Calculated properties

- AlMeCl2 adsorbed on amorphous SiO2 with 4.1 OH per nm², coverage 0.69 per nm², intact: r2SCAN+rVV10 (remark: one small patch, and a learned potential made the glass; the surface is metastable, as it has a lower form) adsorption-induced deformation energy of the surface 0.49 eV, E(adsorbate in adsorbed geometry) − E(relaxed free adsorbate) 0.44 eV, adsorbate-surface interaction energy relative to the deformed fragments -2.67 eV, nonlocal vdW term of the adsorption energy -0.21 eV
- Si(001)-(2×1):H surface, apart from the reacting sites, reaction PH2* + H* → PH* + H2(g) (elimination from an adsorbed fragment; the group's H leaves with the other site's H) at the two atoms of one dimer (Ge-PH2 and Ge-H), 2.36 nm² cell: HSE06-D3(BJ)//r2SCAN+rVV10 (remark: not checked against measurements; the path's product lies well above the lowest) reaction energy ΔE before by-product desorption, products adsorbed 2.13 eV
- hydroxyl-terminated α-Al2O3(0001) (15.3 μ-OH/nm²), band of the O-H stretch of hydrogen-bonded OH bonded to two Al (the lower in wavenumber of 2 such; one mode per cell) at the reacting site after the step O-H* + O-MoF5* → (O)2MoF4* + HF (earlier: MoF6 binds at O-H and loses F as HF), 1.4 nm² cell: GGA-PBEsol (remark: not checked against measurements; the product may have lower forms; rough, from few k-points) integrated IR absorption intensity per cell, summed over both in-plane polarisations 470 km/mol
- gas-phase reaction MoOF4 + SiF(OH)(OSiH3)2 → Mo(OSiF(OSiH3)2)(OH)F4, second reactant: a molecular model of a silanol beside a fluoride; surface modeled: silica: transition-state theory with Eckart tunneling on r2SCAN-D4//ωB97X-D3(BJ) (remark: not checked against measurements) log10(k_∞/cm³ molecule⁻¹ s⁻¹) at 100 °C -25.1, log10(k_∞/cm³ molecule⁻¹ s⁻¹) at 200 °C -23.4, log10(k_∞/cm³ molecule⁻¹ s⁻¹) at 300 °C -22.2, log10(k_∞/cm³ molecule⁻¹ s⁻¹) at 400 °C -21.4
- gas-phase reaction HfCpCl3 → HfCl3 + Cp: PBE0-D3(BJ) d_min(Hf-C) to the leaving ligand in the reactant 2.472 Å, maximum Hf-C distance to the leaving ligand in the reactant 2.480 Å, total Wiberg-Mayer bond order to the dissociating ligand 1.27, total Bader charge of the departing ligand in the reactant complex -0.43 e, non-ZPE-corrected dissociation energy to fragments in their unrelaxed geometries 503 kJ/mol
- solid Cu(C5H2F7N2)2 (C5H2F7N2 has SMILES N=C(C(F)=C([NH-])C(F)(F)F)C(F)(F)F), molecular crystal, space group P21/c, 4 formula units per primitive cell: rev-vdW-DF2 mean bond length ⟨d(Cu–N)⟩ 1.948 Å, intermolecular d_min(F···H) 2.23 Å, intermolecular d_min(F···C) 3.00 Å, smallest intermolecular F–F separation 2.78 Å, intermolecular d_min(Cu···F) 3.29 Å
- isolated neutral Li–Sr atom pair, lowest electronic state found, head-on collision, by centre-of-mass energy: scalar-relativistic PBE0 (remark: not checked against measurements) internuclear separation at closest approach for E = 1000 eV 0.3024 Å, internuclear separation at closest approach for E = 3000 eV 0.1744 Å
- CoSi2 deposition on silicon-terminated CoSi2(111) by thermal ALD with alternating exposures to Co(C5H7O2)3 (first) and Si2H6, doses: 10 Pa for 2 s then 100 Pa for 10 s, with 5 s purges, acac: acetylacetonate: a mean-field microkinetic model on optB88-vdW//rev-vdW-DF2 (worse than guessing on published processes) (remark: this model missed its lab check; growth from the precursor alone may be false; the model has no sink for the precursor's carbon, so any that stays limits growth; no growth of CoSi2, with solid SiO2 favoured; that may be false, as this functional puts deposition too far uphill; not yet steady) net Co gain per ALD cycle at a substrate temperature of 300 °C 0.012 atoms/nm², net Si gain per ALD cycle at a substrate temperature of 300 °C 0.024 atoms/nm², net Co gain per ALD cycle at a substrate temperature of 400 °C 0.0057 atoms/nm², net Si gain per ALD cycle at a substrate temperature of 400 °C 0.011 atoms/nm²
- gaseous HfCl3(OAc): PBE0-D3(BJ) shortest centre–ligand Hf–Cl bond length 2.314 Å, longest Hf-Cl bond length, centre to ligand 2.329 Å, shortest centre–ligand Hf–O bond length 2.133 Å, longest Hf-O bond length, centre to ligand 2.195 Å, q(Hf) of the central atom, IAO 1.39 e, atoms-in-molecules (AIM) charge of the central Hf atom 2.54 e
- cubic gallium arsenide, defect pair of a N-on-As substitution and a vacancy on the Ga sublattice, charge -2, spin 1/2, about C1 symmetry, nucleus: As with 4 Ga at 2.45 to 2.50 Å, 4.16 Å from the atom with the most spin: HSE06 hybrid DFT quadrupole coupling constant e²qQ/h of ⁷⁵As 14.5 MHz, η 0.65, local spin population from Voronoi analysis 0.042 electrons, s contribution to the site's PAW-sphere spin magnetisation 0.001 electrons, p-orbital spin population in the atom's PAW sphere 0.024 electrons
- silicon-I, defect pair of a substitutional Sb impurity and a C interstitial, charge +2, spin 1/2, about Cs symmetry, nucleus: Si with 4 Si at 2.29 to 2.36 Å, 3.39 Å from the atom with the most spin, mean of 2 alike: r2SCAN on HSE06 geometries (remark: the isotropic part lacks core polarization) isotropic HFCC of ²⁹Si -35.8 MHz, ²⁹Si dipolar hyperfine coupling T (A∥ = a_iso + 2T) -4.80 MHz
- (2×2)-O_hcp/Ru(0001) at θ_O = 0.25, Ga atom (in C4H10Ga; bonded to 2 C, and to 3 Ru of the surface) of reacted GaEt3 (split into C4H10Ga (on Ru) and C2H5 (on Ru)), coverage 0.99 per nm²: PBEsol ΔSCF on r2SCAN+rVV10 geometries (remark: its lab check passed, but had no case like this; its calibration, in a metal, may not carry over; other products may be lower) BE(Ga 2p3/2) relative to the Fermi edge with single-line experimental calibration 1115.89 eV